Computed values

Task: estimate the HSEsol result for In3NAsSb (Cm).
Answer: density of states within about 0.4 eV of the Fermi energy 0.132 states/eV per atom

Q: What does BEEF-vdW give for a (10-11)-oriented surface of HfNi6Ge6 (#191) (11.4 Å film)?
A: The computed bandgap is 0.00 eV.

Task: estimate the DFT-HSE06 result for the (11-20) surface of HfNbCS (P-6m2) (8.3 Å film) (remark: doubtful: it includes the strain energy of another functional's geometry).
Answer: surface energy per unit area 2.29 J/m2

Task: estimate the vdW-DF-C09 result for a (1 1 0)-oriented surface of Fe2CoPd3 (#123) (7.5 Å film).
Answer: density of states within about 0.2 eV of the Fermi energy 1.141 states/eV per atom, degree of spin polarisation around EF -79.10 % and maximum site-projected spin moment 3.167 μ_B

Task: estimate the r²SCAN+rVV10 result for a (0 0 1)-oriented surface of ZrNiSi (#129) (19.0 Å film).
Answer: surface energy per unit area 2.02 J/m2

Task: estimate the DFT (LDA) result for lead dioxide (#62) (remark: doubtful: the average over energy may be far from the value at the Fermi level itself, and can even change the other way).
Answer: density of states within about 0.4 eV of the Fermi energy 0.522 states/eV per atom

Task: estimate the r²SCAN+rVV10 result for a (11-20)-oriented surface of rhombohedral barium bismuthate (#148) (6.2 Å film).
Answer: valence band maximum below the vacuum level 5.49 eV

Task: estimate the vdW-DF result for a sheet of lithium hexachloroiridate(IV) (#148) (1 layer) (remark: doubtful: it includes the strain energy of another functional's geometry).
Answer: enthalpy of formation -1.21 eV/atom